## Ag-Al compound AgAl7 [Fm-3m]
N12 results
bulk modulus B: 84 GPa

## ordered Mg0.25Cd0.25Hg0.5Te [I-42m]
GGA-PBEsol results
remark: doubtful: the gap is so narrow that the bands may be inverted
reciprocal of the direction-averaged inverse hole effective mass: 0.080 m_e

## AuSb3O6 [P2/m], at 15 GPa
HSE results
calculated E_gap: 1.4 eV

## AlGa3S4Br4 [Cm]
PET-OMAD-S+D3(BJ) (machine-learned potential) results
formation enthalpy: -1.0 eV/atom

## lanthanum rhodium silicide LaRhSi2 [Cmcm]
r²SCAN results
cell length a: 4.335 Å
unit-cell edge length b: 16.96 Å
unit-cell edge length c: 4.202 Å
calculated density: 6.406 g cm⁻³
average distance from each atom to its closest neighbor: 2.599 Å
distance from silicon to the closest atom in its first coordination shell: 2.384 Å

## Ti-Co compound TiCo [Pm-3m], -2% biaxial strain in the (110) plane
GGA-PBEsol results
calculated E_gap: 0.0 eV
lab value: unstrained TiCo (Pm-3m): band gap 0 eV (a metal, no gap)

## Sc-Zr-Ag compound Sc4ZrAg [P4/mmm]
HSE results
calculated E_gap: 0.0 eV

## C10H6S2 [P-1], on the lattice of C10H6Se2
rVV10 results
calculated E_gap: 2.3 eV

## NbAl3CN3 [P3m1]
OFR2 results
DOS near E_F (about ±0.2 eV): 0.251 states/eV per atom

## lead iron chloride PbFe2Cl6 [P-31m]
GGA-PBEsol results
mean atomic volume: 24 Å^3/atom

## mercury tin sulfide Hg3SnS4 [Pm-3m], on the lattice of Pb3SnS4
vdW-DF3-opt2 results
calculated E_gap: 0.0 eV

## AlGa3NP3 [Amm2]
GFN1-xTB (tight binding) results
Debye temperature (elastic): 395.0 K

## In2Sc3N5 [R3m]
r²SCAN results
reciprocal of the direction-averaged inverse hole effective mass: 0.511 m_e

## Ba3S [Cmme]
r2SCAN+D3(BJ) results
DOS near E_F (about ±0.2 eV): 0.686 states/eV per atom

## Cr2MnSiSe6 [R3], +1% biaxial strain in the (0001) plane
GGA-PBEsol results
magnetic moment: 0.9 μB/atom

## La-Li-Al-Sn compound La2Li3AlSn4 [P-4m2]
SCAN+rVV10 results
remark: doubtful: it includes the strain energy of another functional's geometry
formation enthalpy: -0.7 eV/atom